First-principles data

Formula & Symmetry & System & Method & Result & experimental value \\
\hline
MgBaTe$_{2}$ & Pnma, #62 & - & DFT-r2SCAN & volume 37.0 Å3/atom & - \\
olivine-type LuNaSiO$_{4}$ & - & - & DFT-HSE06 & volume 12.8 Å3/atom & - \\
NiMgLi$_{2}$ & F-43m, #216 & (221) face, NSP calculation & DFT-r2SCAN & surface energy 0.91 J/m² & - \\
Zr$_{8}$N$_{9}$ & P-3m1, #164 & - & DFT-r2SCAN & formation energy with respect to competing phases 67 meV atom⁻¹; DOS at E$_{F}$ 0.23 per eV per atom & - \\
MgPdBr6 & P-31c & - & DFT-HSE06 & calculated bandgap 2.02 eV & - \\
Rh$_{2}$Pt$_{2}$La$_{7}$KTe$_{6}$ & P-3m1, #164 & - & r²SCAN+D4 & elastic shear modulus 19 GPa; Young modulus 51 GPa & - \\
MgZnTeSe & P3m1 & - & DFT-HSE06 & calculated bandgap 2.15 eV & - \\
Al$_{2}$NbTi & Cmmm, #65 & (111) face & DFT-r2SCAN & surface energy 2.11 J/m² & - \\
SnHf$_{3}$O$_{7}$ & Pca2$_{1}$, #29 & - & DFT-HSE06 & calculated bandgap 2.98 eV & - \\
MgYLaO$_{4}$ & I4mm, #107 & - & HSEsol & calculated min. direct gap 4.48 eV; mass density 5.71 g/cm3; formation energy with respect to competing phases 178 meV atom⁻¹ & - \\
Ca$_{2}$Sr$_{3}$As$_{3}$ & P6$_{3}$/mcm, #193 & - & r²SCANh & volume 29.4 Å3/atom & - \\
Zr$_{2}$HfAs$_{3}$ & I4/mmm, #139 & (001) face, slab: large & DFT-r2SCAN & H adsorption energy (r2SCAN) -0.12 eV & - \\
W$_{3}$B & Cmcm, #63 & - & DFT-r2SCAN & elongation ratio of the Wulff shape 1.02; particle flatness (Wulff model) 1.16; percentage of total facet area from the dominant form in the equilibrium morphology 21 %; weighted surface energy of the Wulff shape 3.41 J/m²; formation energy of a 5 nm nanoparticle 0.227 eV/atom; Wulff shape sphericity Ψ 0.96 & - \\
MoCuCsS$_{4}$ & I-4, #82 & - & DFT-r2SCAN & volume 27.2 Å3/atom & - \\
Zr$_{5}$As$_{4}$ & P6$_{3}$/mcm, #193 & - & DFT-r2SCAN & E$_{f}$ -1.12 eV/atom & - \\
ZnSe (zinc monoselenide) & Pbam, #55 & - & DFT-HSE06 & calculated min. direct gap 2.53 eV & ZnSe (cubic, F-43m): band gap 2.8 eV \\